K3NaTe4O10 (Pm) by PBEsol → calculated smallest direct gap 1.970 eV
Cu4SnSiS6 (Cm) by WC (remark: doubtful: it includes the strain energy of another functional's geometry) → mixing energy relative to Cu2SiS3 and Cu2SnS3 in the Cmc21 structure 7.364 meV/atom
KLi2P (Fm-3m) by PBEsol → density 1.948 g/cm^3, average nearest-neighbor distance 2.854 Å, unit-cell edge length a 6.591 Å, average distance from the Li site to its 8 nearest neighbors 2.854 Å
Ta2MoWC2 (P3m1) by MS-B86bl → volume 13.1 Å³ per atom